Relaxed structures from a DFT study of an ordered monolayer of the alcohol C8H18O (R-OH → RO* + H*, R = octyl, H* on a surface anion) on bare RuO2(110)

They can include metastable forms, forms that only their symmetry keeps from distorting, and reference structures, such as a clean host or a free molecule. Many lattices were held, and may come from another functional. Learned potentials proposed many of the starting structures, and made any amorphous part.

A slab (16 C, 36 H, 26 O and 12 Ru atoms), relaxed in rev-vdW-DF2 with the first 12 atoms held:
90
Lattice="5.1393 -3.4846 0 3.544 5.2269 0 0 0 42" pbc="T T F"
O 2.57 -1.742 1
O 0 0 1
Ru 3.855 -2.614 2.229
O 4.937 -1.017 2.229
Ru 1.285 -0.871 2.229
O 2.367 0.725 2.229
Ru 4.342 0.871 2.229
O 6.316 1.017 2.229
Ru 1.772 2.613 2.229
O 3.747 2.759 2.229
O 2.57 -1.742 3.457
O 0 0 3.457
O 4.357 0.896 4.143
O 1.792 2.636 4.146
Ru 2.586 -1.721 5.394
O 4.553 -1.579 5.356
Ru 0.015 0.024 5.399
Ru 5.639 0.017 5.371
O 1.988 0.159 5.365
O 6.726 1.621 5.412
Ru 3.071 1.76 5.376
O 4.157 3.365 5.417
O 6.901 -0.868 6.624
O 4.356 0.869 6.612
O 5.202 -3.364 7.344
O 2.635 -1.662 7.324
O 3.809 2.834 8.438
Ru 4.384 0.954 8.548
Ru 3.9 -2.535 8.606
Ru 1.327 -0.801 8.581
O 2.432 0.784 8.624
O 6.349 1.071 8.555
Ru 1.841 2.685 8.552
O 4.999 -0.908 8.699
O 0.052 0.068 9.672
O 6.059 3.43 9.963
H 5.541 2.689 10.381
O 4.321 1.303 10.597
O 2.258 2.703 10.613
H 3.166 2.147 10.696
H 6.807 1.116 11.17
H 4.752 -0.619 11.281
H 3.046 -0.163 11.344
C 4.067 0.216 11.513
C 7.241 0.226 11.643
H 3.8 5.007 12.09
H 4.154 3.286 12.217
H 6.504 -0.185 12.345
C 3.381 4.044 12.427
C 4.227 0.669 12.96
H 5.102 1.341 13.036
H 3.349 1.267 13.268
H 5.261 -1.128 13.588
H 3.528 -1.159 13.911
C 4.415 -0.499 13.93
C 3.089 4.049 13.934
H 7.582 1.428 14.192
H 2.49 3.148 14.172
H 5.026 3.268 14.47
H 1.312 -0.223 14.783
C 4.319 4.037 14.839
H 5.434 0.798 15.322
C 4.69 -0.022 15.357
H 6.139 -1.545 15.842
H 3.77 0.421 15.786
H 4.487 -1.948 16.328
C 5.216 -1.117 16.282
H 3.353 2.783 16.299
C 3.954 3.714 16.289
H 3.293 4.505 16.691
H 5.824 2.757 16.798
H 2.202 -0.76 17.249
C 5.153 3.533 17.217
H 6.222 0.233 17.639
C 5.517 -0.62 17.694
H 4.59 -0.22 18.149
H 1.905 1.412 18.157
H 5.413 -2.565 18.621
C 6.102 -1.701 18.602
H 4.183 2.186 18.597
C 4.752 3.134 18.638
H 4.055 3.89 19.044
H 6.645 2.213 19.208
C 5.944 2.978 19.58
H 2.958 -1.302 19.672
C 6.359 -1.22 20.029
H 7.069 -0.377 20.041
H 5.426 -0.876 20.505
H 5.627 2.676 20.59
H 1.64 1.463 20.657

A slab (16 C, 36 H, 26 O and 12 Ru atoms), relaxed in rev-vdW-DF2 with the first 12 atoms held:
90
Lattice="5.1393 -3.4846 0 3.544 5.2269 0 0 0 42" pbc="T T F"
O 2.57 -1.742 1
O 0 0 1
Ru 3.855 -2.614 2.229
O 4.937 -1.017 2.229
Ru 1.285 -0.871 2.229
O 2.367 0.725 2.229
Ru 4.342 0.871 2.229
O 6.316 1.017 2.229
Ru 1.772 2.613 2.229
O 3.747 2.759 2.229
O 2.57 -1.742 3.457
O 0 0 3.457
O 4.322 0.838 4.146
O 6.888 -0.902 4.151
O 4.126 3.312 5.347
O 4.523 -1.631 5.424
Ru 5.609 -0.025 5.384
O 1.953 0.113 5.42
O 6.691 1.574 5.354
Ru 3.041 1.718 5.379
Ru 6.093 3.454 5.389
Ru 3.524 5.195 5.393
O 4.327 0.866 6.62
O 1.78 2.606 6.639
O 6.029 3.372 7.317
O 3.457 5.069 7.334
O 4.856 -1.122 8.422
O 2.312 0.641 8.536
Ru 6.819 -0.976 8.568
Ru 4.276 0.753 8.561
Ru 7.339 2.514 8.568
Ru 4.765 4.247 8.594
O 6.227 0.928 8.658
O 3.666 2.616 8.724
O 8.612 1.638 9.652
O 2.636 -1.672 9.933
H 3.148 -0.933 10.37
O 6.337 -1.081 10.636
O 4.308 0.4 10.621
H 5.452 -0.508 10.736
H 5.501 2.06 10.925
H 2.058 0.664 11.301
C 4.682 1.542 11.432
H 3.84 2.257 11.477
H 4.759 -3.201 11.732
C 1.44 1.473 11.717
C 5.356 -2.592 12.428
H 2.055 2.007 12.465
H 6.017 0.448 12.696
H 4.709 -1.783 12.809
C 5.184 1.163 12.816
H 1.41 -0.739 13.195
H 5.649 2.076 13.238
H 3.57 -0.184 13.328
C 0.73 0.038 13.598
C 4.171 0.608 13.809
H 2.672 3.827 13.879
H 3.457 1.402 14.095
H 1.356 0.672 14.254
C 3.223 4.579 14.472
H 5.608 -0.689 14.759
H 7.61 1.833 14.81
C 4.841 0.049 15.061
H 4.63 3.186 15.338
H 3.316 -1.408 15.504
H 5.395 0.859 15.574
C 3.87 3.911 15.688
C 3.872 -0.612 16.036
H 2.363 2.407 16.108
H 0.888 -0.549 16.255
H 3.109 0.122 16.357
C 2.91 3.205 16.644
H 5.335 -1.923 16.935
H 7.28 0.435 16.992
C 4.553 -1.212 17.265
H 4.386 1.882 17.501
H 6.592 2.519 17.627
H 5.084 -0.415 17.822
C 3.63 2.607 17.854
C 3.581 -1.927 18.2
H 2.125 1.119 18.393
H 4.197 3.407 18.362
H 2.805 -1.211 18.527
C 2.704 1.931 18.862
H 5.011 -3.289 19.13
H 1.981 2.649 19.283
C 4.245 -2.554 19.424
H 3.272 1.496 19.7
H 4.742 -1.789 20.044
H 7.053 2.154 20.06

A slab (16 C, 36 H, 26 O and 12 Ru atoms), relaxed in rev-vdW-DF2 with the first 12 atoms held:
90
Lattice="5.1393 -3.4846 0 3.544 5.2269 0 0 0 42" pbc="T T F"
O 2.57 -1.742 1
O 0 0 1
Ru 3.855 -2.614 2.229
O 4.937 -1.017 2.229
Ru 1.285 -0.871 2.229
O 2.367 0.725 2.229
Ru 4.342 0.871 2.229
O 6.316 1.017 2.229
Ru 1.772 2.613 2.229
O 3.747 2.759 2.229
O 2.57 -1.742 3.457
O 0 0 3.457
O 6.913 -0.867 4.133
O 4.346 0.872 4.136
Ru 2.572 -1.741 5.406
O 4.542 -1.599 5.394
Ru 0.003 0.003 5.412
Ru 5.641 -0.007 5.364
O 1.974 0.142 5.392
O 6.715 1.604 5.398
Ru 3.046 1.754 5.358
O 4.145 3.346 5.395
O 4.337 0.875 6.562
O 1.771 2.607 6.635
O 2.574 -1.743 7.345
O 0.005 0.002 7.366
Ru 4.346 0.854 8.439
O 4.929 -1.013 8.58
O 2.396 0.725 8.597
O 6.291 1.014 8.565
Ru 1.771 2.61 8.593
Ru 7.398 2.599 8.626
O 3.763 2.721 8.589
Ru 4.835 4.349 8.622
O 3.543 5.211 9.706
O 2.58 -1.739 9.98
O 6.943 -0.801 10.544
H 5.577 2.94 10.621
H 5.052 0.113 10.683
C 5.952 -0.134 11.301
H 3.421 2.772 11.348
H 6.354 0.839 11.652
O 4.312 2.657 11.785
H 1.269 -0.537 11.875
H 4.986 -1.889 12.063
C 5.511 -1.006 12.471
C 4.658 3.832 12.555
H 6.422 -1.382 12.974
H 3.705 0.082 12.985
H 5.63 3.587 13.018
H 7.825 0.978 13.155
C 4.63 -0.269 13.481
C 3.656 4.214 13.627
H 5.146 0.65 13.821
H 0.478 -0.065 14.062
H 3.769 -2.058 14.346
H 2.994 2.28 14.366
C 4.293 -1.145 14.688
C 3.445 3.209 14.756
H 5.237 -1.499 15.149
H 4.429 2.919 15.175
H 2.493 -0.118 15.32
H 6.739 0.628 15.439
C 3.452 -0.457 15.76
C 7.714 0.318 15.866
H 3.97 0.46 16.099
H 8.189 1.251 16.228
H 6.199 2.95 16.631
H 1.803 1.966 16.71
C 3.17 -1.356 16.966
C 2.332 2.875 17.053
H 4.132 -1.692 17.402
H 3.305 2.528 17.45
H 1.378 -0.338 17.612
H 5.706 0.415 17.772
C 2.338 -0.672 18.051
C 6.674 0.054 18.176
H 2.857 0.247 18.375
H 7.214 0.959 18.518
H 5.862 -1.756 19.04
H 5.06 2.756 18.978
C 5.607 3.669 19.264
C 6.41 -0.856 19.376
H 3.003 -1.875 19.746
H 2.235 2.266 19.777
H 5.005 4.198 20.021
H 4.649 0.202 20.115
C 5.623 -0.159 20.486
H 6.173 0.715 20.872
H 5.429 -0.835 21.333

A slab (16 C, 36 H, 26 O and 12 Ru atoms), relaxed in rev-vdW-DF2 with the first 12 atoms held:
90
Lattice="0.9744 6.9692 0 -5.1393 3.4846 0 0 0 42" pbc="T T F"
O 0 0 1
O -2.569 1.742 1
Ru -1.285 0.871 2.229
O -0.202 2.467 2.229
Ru -3.854 2.613 2.229
O -2.772 4.21 2.229
Ru -0.797 4.356 2.229
Ru -3.367 6.098 2.229
O -1.393 6.244 2.229
O -3.962 7.986 2.229
O 0 0 3.457
O -2.569 1.742 3.457
O -0.775 4.392 4.154
O -3.34 6.139 4.155
O -0.573 1.916 5.342
O -3.144 3.659 5.34
Ru -2.543 1.777 5.391
Ru -5.113 3.517 5.39
Ru -2.064 5.256 5.394
O -0.972 6.86 5.431
Ru -4.636 6.999 5.393
O -3.542 8.601 5.43
O -0.782 4.378 6.644
O -3.371 6.11 6.65
O -2.436 1.932 7.325
O -5.001 3.659 7.31
O -1.253 6.403 8.393
Ru -1.146 1.046 8.523
Ru -3.738 2.775 8.543
O -3.874 8.148 8.481
Ru -0.697 4.522 8.622
Ru -3.226 6.278 8.593
O -0.062 2.635 8.746
O -2.681 4.381 8.701
O -2.523 1.762 9.761
O -5.091 3.559 9.897
H -2.028 7.827 10.214
H 0.499 6.355 10.38
O -2.646 6.715 10.51
O -0.65 4.734 10.556
H -1.703 3.033 11.081
H -2.587 4.553 11.269
C -1.597 4.082 11.408
H -4.12 7.753 11.521
C -3.351 6.986 11.716
H -3.883 6.064 12.024
H -1.87 8.369 12.474
C -2.385 7.451 12.811
C -1.147 4.138 12.865
H -1.598 6.692 12.949
H -0.54 5.048 13.01
H -0.472 3.289 13.061
H -2.909 3.24 13.786
H -2.889 5.002 13.844
C -2.244 4.111 13.929
C -3.123 7.702 14.131
H -3.691 8.65 14.062
H -3.887 6.914 14.268
C -1.596 4.065 15.315
H -1.514 8.529 15.349
H -1.035 3.114 15.417
H -0.824 4.857 15.366
C -2.268 7.724 15.397
H -1.698 6.781 15.473
H -3.074 5.181 16.435
H -3.305 3.436 16.499
C -2.53 4.222 16.511
H -3.93 7.106 16.626
C -3.152 7.893 16.636
H -3.71 8.847 16.557
C -1.754 4.173 17.827
H -0.977 4.961 17.815
H -1.196 3.217 17.882
C -2.428 7.846 17.98
H -1.656 8.634 18.024
H -1.882 6.889 18.073
H -3.147 5.29 19.045
H -3.943 8.958 19.045
H -3.393 3.551 19.091
C -2.61 4.327 19.083
H -4.172 7.215 19.08
C -3.398 8 19.154
H -1.249 3.283 20.434
C -1.784 4.245 20.367
H -1.021 5.041 20.4
C -2.736 7.935 20.528
H -1.981 8.727 20.648
H -2.228 6.971 20.678
H -2.413 4.343 21.265
H -3.475 8.052 21.336

A slab (16 C, 36 H, 38 O and 18 Ru atoms), relaxed in rev-vdW-DF2 with the first 18 atoms held:
108
Lattice="-1.5952 8.7116 0 -6.1137 -3.4846 0 0 0 42" pbc="T T F"
O 0 0 1
O -2.569 1.742 1
O -5.139 3.484 1
O -6.316 -1.017 2.229
Ru -4.341 -0.871 2.229
O -2.367 -0.726 2.229
Ru -1.285 0.871 2.229
O -4.937 1.017 2.229
Ru -3.854 2.613 2.229
O -2.772 4.21 2.229
Ru -6.424 4.356 2.229
Ru -0.797 4.356 2.229
O -5.341 5.952 2.229
Ru -3.367 6.098 2.229
O -1.393 6.244 2.229
O 0 0 3.457
O -2.569 1.742 3.457
O -5.139 3.484 3.457
O -4.355 -0.901 4.139
O -0.819 4.323 4.139
O -3.392 6.067 4.142
O -1.985 -0.168 5.357
Ru -5.625 -0.036 5.363
O -4.558 1.576 5.353
Ru -2.589 1.714 5.403
O -0.615 1.855 5.426
O -7.13 3.319 5.352
Ru -5.161 3.459 5.401
O -3.19 3.6 5.427
Ru -2.11 5.214 5.367
O -5.752 5.347 5.418
Ru -4.666 6.948 5.382
Ru -1.611 8.685 5.403
O -4.335 -0.878 6.632
O -0.799 4.345 6.567
O -3.371 6.095 6.644
O -2.676 1.591 7.344
O -5.23 3.367 7.331
O -1.684 8.588 7.335
Ru -0.888 4.239 8.442
O -6.416 -1.116 8.462
O -2.838 4.094 8.46
O -5.413 5.842 8.482
Ru -4.443 -0.992 8.604
Ru -1.385 0.756 8.593
Ru -3.931 2.493 8.587
Ru -6.5 4.25 8.574
Ru -3.435 5.974 8.598
O -2.457 -0.869 8.728
O -5.05 0.897 8.664
O -1.449 6.123 8.675
O -2.629 1.674 9.695
O -0.022 -0.002 9.907
O -5.134 3.483 9.92
H -4.644 4.259 10.332
H -5.647 -2.737 10.373
O -4.774 -1.267 10.51
O -3.567 5.635 10.548
H -2.01 4.233 10.722
H -2.878 -0.633 11.078
H -6.962 2.854 11.153
C -2.553 5.014 11.327
C -3.866 -0.841 11.523
H -4.717 1.136 11.451
C -1.514 5.952 11.939
H -3.073 4.451 12.128
H -2.599 7.808 12.086
H -3.738 -1.671 12.243
C -4.4 0.408 12.219
H -2.481 1.341 12.448
H -6.994 1.826 12.583
H -6.255 4.657 12.685
H -5.296 0.144 12.812
C -2.051 7.124 12.755
C -3.323 1.039 13.099
H -4.295 2.966 13.195
H -6.231 -2.301 13.424
C -7.025 4.399 13.442
H -2.774 6.77 13.517
H -2.916 0.283 13.798
C -3.804 2.256 13.888
H -1.866 3.203 13.882
C -5.87 -3.04 14.165
H -6.522 3.726 14.162
H -3.89 -2.181 14.393
H -4.583 1.953 14.615
C -2.658 2.955 14.618
H -3.583 4.91 14.661
H -0.626 0.215 14.811
C -4.77 -2.416 15.025
H -5.584 -0.414 15.023
H -1.134 5.182 15.188
H -2.191 2.247 15.328
C -3.062 4.228 15.36
C -5.217 -1.152 15.76
H -6.013 5.548 15.763
H -3.246 -0.245 16.003
C -1.871 4.958 15.984
H -2.767 6.946 16.009
H -3.802 3.982 16.148
H -6.086 -1.398 16.398
C -4.12 -0.521 16.615
H -1.356 4.281 16.69
C -2.261 6.251 16.698
H -4.476 0.393 17.118
H -1.381 6.769 17.111
H -3.771 -1.219 17.393
H -2.955 6.05 17.531

A slab (16 C, 36 H, 38 O and 18 Ru atoms), relaxed in rev-vdW-DF2 with the first 18 atoms held:
108
Lattice="7.7089 -5.2269 0 3.544 5.2269 0 0 0 42" pbc="T T F"
O 5.139 -3.485 1
O 2.57 -1.742 1
O 0 0 1
Ru 6.424 -4.356 2.229
O 7.507 -2.76 2.229
Ru 3.855 -2.614 2.229
O 4.937 -1.017 2.229
Ru 1.285 -0.871 2.229
Ru 6.911 -0.871 2.229
O 8.886 -0.725 2.229
O 2.367 0.725 2.229
Ru 4.342 0.871 2.229
O 6.316 1.017 2.229
Ru 1.772 2.613 2.229
O 3.747 2.759 2.229
O 5.139 -3.485 3.457
O 2.57 -1.742 3.457
O 0 0 3.457
O 6.929 -0.842 4.142
O 4.363 0.896 4.137
O 1.793 2.642 4.139
Ru 5.153 -3.457 5.406
O 7.123 -3.32 5.359
Ru 2.591 -1.72 5.406
Ru 8.197 -1.716 5.367
O 4.56 -1.573 5.357
O 9.297 -0.116 5.429
Ru 0.018 0.026 5.405
Ru 5.642 0.026 5.378
O 1.99 0.159 5.354
O 6.727 1.623 5.42
Ru 3.085 1.749 5.361
O 4.163 3.365 5.426
O 6.907 -0.859 6.635
O 4.348 0.873 6.633
O 1.781 2.606 6.566
O 5.217 -3.356 7.337
O 2.661 -1.618 7.339
O 0.102 0.142 7.344
Ru 9.548 -2.503 8.447
O 8.974 -0.636 8.43
O 3.796 2.869 8.449
O 6.411 1.144 8.493
Ru 6.508 -4.252 8.586
O 7.584 -2.637 8.646
Ru 3.94 -2.488 8.583
Ru 1.355 -0.751 8.594
Ru 7 -0.744 8.582
Ru 4.446 0.997 8.598
O 5.023 -0.895 8.705
O 2.465 0.858 8.692
O 0.03 0.045 9.7
O 5.15 -3.486 9.912
O 2.573 -1.715 9.913
H 8.171 0.985 10.336
H 5.618 2.761 10.372
O 7.354 -0.492 10.526
O 4.69 1.366 10.507
H 8.761 -2.072 10.61
H 2.758 0.828 11.084
C 8.141 -1.397 11.279
H 4.533 -0.981 11.426
C 3.759 1.004 11.522
H 6.36 -2.538 11.556
H 8.153 -4.203 11.861
H 8.88 -0.824 11.872
C 7.243 -2.267 12.158
C 4.252 -0.263 12.214
H 3.68 1.849 12.236
H 2.264 -1.03 12.556
C 7.877 -3.544 12.706
H 5.174 -0.03 12.776
H 7.401 2.295 12.812
H 6.878 -1.637 12.99
C 3.205 -0.898 13.124
H 9.47 0.841 13.089
H 3.382 4.154 13.222
H 8.81 -3.322 13.259
C 6.891 -4.278 13.622
C 3.665 -2.251 13.666
H 2.964 -0.221 13.967
C 10.906 -0.423 14.101
H 5.242 2.193 14.079
H 4.634 -2.13 14.185
H 6.931 0.313 14.342
H 6.667 -3.643 14.501
H 8.939 -1.23 14.531
H 0.629 -0.321 14.612
C 6.201 2.33 14.612
H 2.92 2.114 14.692
C 9.912 -1.105 15.045
C 6.662 0.988 15.179
H 5.987 3.025 15.448
H 4.689 0.156 15.466
C 2.689 2.765 15.557
H 6.366 -1.726 15.807
H 7.593 1.133 15.76
H 9.712 -0.44 15.907
H 8.442 -3.346 15.962
C 5.612 0.305 16.057
H 3.646 2.904 16.089
C 1.693 2.057 16.474
C 6.085 -1.034 16.62
H 2.08 1.081 16.808
H 5.334 0.981 16.887
H 5.303 -1.525 17.221
H 6.973 -0.905 17.26
H 9.192 -2.567 17.373

A slab (16 C, 36 H, 38 O and 18 Ru atoms), relaxed in rev-vdW-DF2 with the first 18 atoms held:
108
Lattice="-1.5952 8.7116 0 -6.1137 -3.4846 0 0 0 42" pbc="T T F"
O 0 0 1
O -2.569 1.742 1
O -5.139 3.484 1
O -6.316 -1.017 2.229
Ru -4.341 -0.871 2.229
O -2.367 -0.726 2.229
Ru -1.285 0.871 2.229
O -4.937 1.017 2.229
Ru -3.854 2.613 2.229
O -2.772 4.21 2.229
Ru -6.424 4.356 2.229
Ru -0.797 4.356 2.229
O -5.341 5.952 2.229
Ru -3.367 6.098 2.229
O -1.393 6.244 2.229
O 0 0 3.457
O -2.569 1.742 3.457
O -5.139 3.484 3.457
O -4.359 -0.897 4.138
O -0.819 4.334 4.136
O -3.38 6.071 4.142
O -1.983 -0.161 5.361
Ru -5.656 -0.007 5.36
O -4.556 1.58 5.355
Ru -2.586 1.719 5.402
O -0.617 1.861 5.42
O -7.118 3.321 5.364
Ru -5.149 3.462 5.405
O -3.177 3.608 5.413
Ru -2.091 5.208 5.381
O -5.748 5.344 5.424
Ru -4.65 6.943 5.366
Ru -1.608 8.687 5.405
O -4.355 -0.869 6.564
O -0.799 4.361 6.635
O -3.358 6.095 6.636
O -2.635 1.641 7.332
O -5.203 3.369 7.341
O -1.676 8.576 7.347
Ru -4.405 -0.966 8.437
O -6.355 -1.12 8.484
O -2.835 4.12 8.495
O -5.415 5.872 8.451
O -2.453 -0.817 8.634
Ru -1.334 0.771 8.6
Ru -3.901 2.513 8.581
Ru -0.861 4.239 8.61
Ru -6.497 4.252 8.595
Ru -3.444 6.004 8.588
O -4.991 0.917 8.665
O -1.464 6.118 8.728
O -1.625 8.655 9.691
O -2.552 1.725 9.943
O -5.127 3.491 9.924
H -4.591 4.227 10.343
H -2.035 2.466 10.393
O -1.001 3.839 10.525
O -3.74 5.81 10.53
H -3.405 -1.217 10.662
H -7.101 2.329 11.19
C -4.75 6.546 11.209
H -5.684 5.946 11.263
H -4.833 1.161 11.43
C -6.973 1.304 11.58
H -2.275 7.49 12.027
H -1.782 0.143 12.235
C -5.597 1.149 12.228
H -1.667 4.605 12.318
C -4.282 6.918 12.609
C -1.496 -0.837 12.664
H -5.539 0.16 12.722
H -5.375 3.239 12.708
H -3.145 2.121 13.011
H -3.55 -1.358 13.146
H -4.028 5.979 13.135
C -5.289 2.264 13.228
H -6.663 5.075 13.611
C -3.889 2.139 13.833
H -6.116 -2.237 13.895
H -6.047 2.276 14.036
C -2.592 8.043 14.1
C -5.883 -3.258 14.258
H -3.685 4.238 14.286
H -3.794 1.164 14.351
H -1.405 3.194 14.508
H -2.352 7.041 14.509
H -1.817 -0.277 14.734
C -3.546 3.269 14.803
H -4.938 6.038 15.297
C -2.122 3.201 15.353
H -4.398 -1.283 15.566
H -4.269 3.268 15.643
C -6.992 5.517 15.708
H -1.948 5.315 15.759
C -4.173 -2.306 15.924
H -1.976 2.241 15.885
H -5.733 0.842 15.978
H -6.759 4.49 16.055
C -1.78 4.36 16.291
H -6.224 -2.839 16.354
C -6.457 0.827 16.81
H -2.484 4.362 17.143
H -6.275 -0.093 17.389
C -5.312 6.46 17.381
H -2.831 -1.608 17.504
H -6.233 1.684 17.464
H -5.048 5.454 17.749
H -4.512 -1.859 18.035

A slab (8 C, 18 H, 25 O and 12 Ru atoms), relaxed in rev-vdW-DF2 with the first 12 atoms held:
63
Lattice="0.9744 6.9692 0 -5.1393 3.4846 0 0 0 42" pbc="T T F"
O 0 0 1
O -2.569 1.742 1
Ru -1.285 0.871 2.229
O -0.202 2.467 2.229
Ru -3.854 2.613 2.229
O -2.772 4.21 2.229
Ru -0.797 4.356 2.229
Ru -3.367 6.098 2.229
O -1.393 6.244 2.229
O -3.962 7.986 2.229
O 0 0 3.457
O -2.569 1.742 3.457
O -0.79 4.365 4.139
O -3.361 6.11 4.135
Ru -2.561 1.755 5.402
O -0.593 1.891 5.38
Ru -5.133 3.493 5.408
O -3.163 3.636 5.38
Ru -2.089 5.245 5.365
O -0.991 6.84 5.404
Ru -4.636 6.969 5.365
O -3.557 8.578 5.406
O -0.801 4.364 6.577
O -3.368 6.093 6.634
O -2.536 1.785 7.337
O -5.109 3.531 7.359
Ru -0.765 4.39 8.462
O -3.939 8.009 8.517
Ru -1.267 0.896 8.617
O -0.189 2.52 8.631
Ru -3.828 2.647 8.608
O -2.721 4.246 8.623
Ru -3.35 6.128 8.608
O -1.375 6.258 8.568
O -5.107 3.522 9.696
O -1.607 8.688 10.004
H -2.094 7.949 10.45
H -0.659 4.387 10.575
O -3.259 6.248 10.552
H -4.232 8.532 11.134
H -0.009 2.132 11.165
C 0.131 4.306 11.384
C -4.394 6.388 11.405
H -1.382 6.522 11.835
H -4.026 6.189 12.432
H 0.194 6.75 12.604
C -0.566 4.73 12.68
C -0.784 6.243 12.719
H -1.529 4.198 12.788
H -2.258 8.532 13.004
H 0.066 4.418 13.535
H -1.71 1.815 13.861
C -1.714 8.269 13.934
C -1.483 6.757 13.976
H -4.179 3.649 14.14
H -2.455 6.241 14.097
H -0.887 6.499 14.873
C -3.667 3.358 15.074
H -2.702 3.89 15.101
C -2.486 8.813 15.136
H -3.466 8.304 15.197
H -4.274 3.723 15.917
H -1.949 8.549 16.066

A slab (8 C, 18 H, 25 O and 12 Ru atoms), relaxed in rev-vdW-DF2 with the first 12 atoms held:
63
Lattice="5.1393 -3.4846 0 3.544 5.2269 0 0 0 42" pbc="T T F"
O 2.57 -1.742 1
O 0 0 1
Ru 3.855 -2.614 2.229
O 4.937 -1.017 2.229
Ru 1.285 -0.871 2.229
O 2.367 0.725 2.229
Ru 4.342 0.871 2.229
O 6.316 1.017 2.229
Ru 1.772 2.613 2.229
O 3.747 2.759 2.229
O 2.57 -1.742 3.457
O 0 0 3.457
O 4.35 0.884 4.139
O 1.783 2.625 4.135
Ru 2.578 -1.731 5.409
O 4.551 -1.593 5.376
Ru 0.007 0.011 5.4
Ru 5.643 0.003 5.363
O 1.976 0.151 5.38
O 6.719 1.612 5.403
Ru 3.055 1.755 5.365
O 4.15 3.353 5.406
O 6.911 -0.868 6.625
O 4.347 0.864 6.584
O 5.16 -3.441 7.332
O 2.612 -1.689 7.36
Ru 4.361 0.911 8.484
O 3.769 2.788 8.502
Ru 3.879 -2.579 8.618
O 4.977 -0.966 8.621
Ru 1.303 -0.837 8.602
O 2.394 0.771 8.619
O 6.323 1.045 8.571
Ru 1.8 2.647 8.58
O 2.596 -1.691 9.696
O 3.526 5.196 9.995
H 8.154 0.982 10.431
O 1.894 2.781 10.527
H 4.29 0.902 10.572
H 4.388 2.649 11.002
H 1.96 0.809 11.181
C 3.967 1.686 11.331
C 2.439 1.784 11.387
H 6.584 1.08 11.768
H 2.151 2.083 12.415
H 6.267 2.691 12.424
C 4.643 1.285 12.646
C 6.135 1.61 12.625
H 4.486 0.21 12.852
H 3.66 4.503 12.899
H 4.15 1.837 13.469
H 4.983 -2.617 13.608
C 8.385 1.526 13.794
C 6.888 1.227 13.897
H 2.424 -0.785 13.991
H 6.74 0.149 14.105
H 2.152 0.781 14.786
H 6.462 1.765 14.767
C 1.995 -0.306 14.887
C 4.052 4.596 15.024
H 3.922 3.51 15.194
H 2.574 -0.646 15.76
H 3.64 5.096 15.919

A slab (8 C, 18 H, 25 O and 12 Ru atoms), relaxed in rev-vdW-DF2 with the first 12 atoms held:
63
Lattice="5.1393 -3.4846 0 3.544 5.2269 0 0 0 42" pbc="T T F"
O 2.57 -1.742 1
O 0 0 1
Ru 3.855 -2.614 2.229
O 4.937 -1.017 2.229
Ru 1.285 -0.871 2.229
O 2.367 0.725 2.229
Ru 4.342 0.871 2.229
O 6.316 1.017 2.229
Ru 1.772 2.613 2.229
O 3.747 2.759 2.229
O 2.57 -1.742 3.457
O 0 0 3.457
O 4.335 0.862 4.14
O 1.767 2.601 4.139
O 4.534 -1.608 5.398
Ru 5.632 -0.015 5.367
O 1.966 0.134 5.402
O 6.708 1.592 5.38
Ru 3.046 1.741 5.37
Ru 8.677 1.736 5.397
O 4.135 3.338 5.384
Ru 6.105 3.475 5.408
O 6.917 -0.855 6.641
O 4.353 0.865 6.58
O 8.659 1.728 7.327
O 6.084 3.443 7.358
O 2.381 0.706 8.512
Ru 4.341 0.868 8.478
O 4.931 -1.013 8.56
O 6.309 0.974 8.649
Ru 1.774 2.576 8.597
Ru 7.385 2.603 8.61
O 3.73 2.745 8.593
Ru 4.815 4.353 8.597
O 2.569 -1.722 9.694
O 5.149 -3.437 9.983
H 5.596 -2.647 10.395
H 4.341 0.896 10.481
O 1.61 2.275 10.547
H 4.237 2.639 10.971
H 2.17 0.415 11.322
C 3.951 1.621 11.269
C 2.44 1.49 11.408
H 6.632 0.94 11.572
H 6.362 2.563 12.214
C 6.209 1.489 12.433
H 2.165 1.802 12.435
C 4.712 1.205 12.531
H 4.542 0.131 12.738
H 3.742 4.371 12.714
H 5.075 -2.75 13.435
H 4.281 1.76 13.387
C 3.329 4.877 13.608
C 6.969 1.106 13.701
H 2.499 -0.965 13.856
H 6.813 0.029 13.912
H 6.546 1.647 14.571
C 2.061 -0.485 14.748
H 2.244 0.599 14.664
C 4.109 4.446 14.85
H 3.954 3.363 15.016
H 2.613 -0.849 15.629
H 3.689 4.951 15.739
